Simulation summary

Ni₂HTeO₆ (space group P1) was studied in r2SCAN+U, where its maximum local spin magnetic moment μ_spin within a sphere equals 1.67 μB.